Simulation summary

1. Sr<sub>2</sub>Pd<sub>4</sub>ZnGe<sub>3</sub> (P-4m2), with the lattice vectors of Sr<sub>2</sub>Pd<sub>4</sub>ZnSi<sub>3</sub>: SevenNet-0 (machine-learned potential) shear modulus (Hill average) 15.14 GPa, Young's modulus (Hill average) 43.39 GPa, elastic constant C11 128.9 GPa, elastic constant C12 81.41 GPa, elastic constant C13 111.9 GPa, elastic constant C33 143.1 GPa
2. Ca<sub>2</sub>MnBr<sub>6</sub> (R-3): PBEsol+DMFT largest lasting moment of a d shell in the paramagnet 4.875 μB, largest instantaneous moment of a d shell 4.887 μB
3. MgTiO<sub>3</sub> (P4mm): rev-vdW-DF2 formation energy -2.95 eV per atom; vs experiment: MgTiO3 (R-3): formation enthalpy = -1573.6 kJ/mol
4. Cs<sub>2</sub>ScBr<sub>5</sub> (P4/mmm): MS0 formation energy -2.04 eV per atom
5. La4ZnNi3O10 (P-1): r2SCAN meta-GGA largest spin moment on one atom 1.626 μB
6. CoPdAs (P4/nmm): PET-OMat-S (machine-learned potential) formation energy -0.33 eV per atom
7. Zr<sub>2</sub>VAu (P4/mmm): MACE-MPA-0 (machine-learned potential) shear modulus (Hill average) 30.85 GPa, Young's modulus (Hill average) 83.39 GPa, elastic constant C11 154.0 GPa, elastic constant C12 74.92 GPa, elastic constant C13 80.00 GPa, elastic constant C33 94.24 GPa
8. Mn<sub>2</sub>Ga<sub>2</sub>Se<sub>5</sub> (P-3m1): HSE06 hybrid DFT (remark: not the ground state) magnetic moment 1.11 μB per atom
9. RbCo<sub>3</sub>O<sub>6</sub> (C2/m), +2% biaxial strain parallel to (010): SevenNet-l3i5 (machine-learned potential) energy relative to the unstrained cell 3.038 meV/atom, mean in-plane stress, positive in tension 1.733 GPa
10. K<sub>5</sub>AgO<sub>2</sub>Se (P4/mmm), under uniaxial strain of -1% in the [001] direction: r2SCAN+rVV10 electron effective mass 1.08 electron masses
11. NaSc2SbO6 (R3), on the lattice of NaSc2BiO6: HSE06 hybrid DFT calculated band gap 5.05 eV
12. TaRuCoNi (Pmmm): HISS density of states within about 0.2 eV of the Fermi level 0.230 states/eV per atom, spin polarisation near the Fermi level -47.35 %, largest spin moment on one atom 1.827 μB